First-principles data

Within r2SCAN+SOC, YCu<sub>4</sub>Zn<sub>2</sub> [I4/mmm] (remark: doubtful: it includes the strain energy of another functional's geometry) is found to have a formation energy of -0.24 eV per atom.
W<sub>4</sub>Ir<sub>3</sub>RhNi<sub>16</sub> [P-43m] was studied in r²SCAN, where its formation energy equals -0.07 eV per atom.
HoTiGe [P4/nmm] was studied in PET-OMat-S (machine-learned potential), where its formation energy equals -0.71 eV per atom.
Within r2SCAN+SOC, LaZnAsN [R3m] (remark: doubtful: it includes the strain energy of another functional's geometry) is found to have a formation energy of -0.88 eV per atom.
Within LDA, HfRhCuZn [F-43m] (remark: doubtful: it includes the strain energy of another functional's geometry) is found to have a formation energy of -0.41 eV per atom.
Ga<sub>5</sub>Al<sub>2</sub>N<sub>5</sub>As<sub>2</sub> [Cm] was studied in PET-MAD-S 1.6 (machine-learned potential), where its formation energy equals -0.55 eV per atom.
4H-BaRuO<sub>3</sub> [P6<sub>3</sub>/mmc] was studied in r²SCAN, where its formation energy equals -2.06 eV per atom.
Within WC, NbRh5In4 [P4/mmm] (remark: doubtful: it includes the strain energy of another functional's geometry) is found to have a formation energy of -0.38 eV per atom.
Ta<sub>3</sub>NbNi<sub>4</sub>Si<sub>4</sub> [Pm] was studied in SevenNet-l3i5 (machine-learned potential), where its formation energy equals -0.71 eV per atom.
Pt<sub>5</sub>Se<sub>2</sub>S<sub>2</sub> [Pc] was studied in r2SCAN+SOC (remark: doubtful: it includes the strain energy of another functional's geometry), where its formation energy equals -0.37 eV per atom.
Within rVV10, a nanosheet of Mo<sub>3</sub>Re<sub>2</sub>S<sub>7</sub>Te<sub>3</sub> [Cm] (1-layer slab) is found to have a formation energy of -0.42 eV per atom.
Within rev-vdW-DF2, ScZrRh<sub>2</sub> [Fm-3m] (remark: doubtful: it includes the strain energy of another functional's geometry) is found to have a formation energy of -0.90 eV per atom.
Within GGA-PBEsol, NaLuSe2 [R-3m] is found to have a formation energy of -1.66 eV per atom.
VPd<sub>2</sub>NiGe<sub>2</sub> [P2<sub>1</sub>/m] was studied in HSE (remark: doubtful: it includes the strain energy of another functional's geometry), where its formation energy equals -0.43 eV per atom.
MgAu<sub>4</sub>Zn<sub>2</sub>Al [R-3m] was studied in GGA-PBEsol, where its formation energy equals -0.37 eV per atom.
Within MS0, orthorhombic YInO<sub>3</sub> (remark: doubtful: it includes the strain energy of another functional's geometry) is found to have a formation energy of -2.74 eV per atom.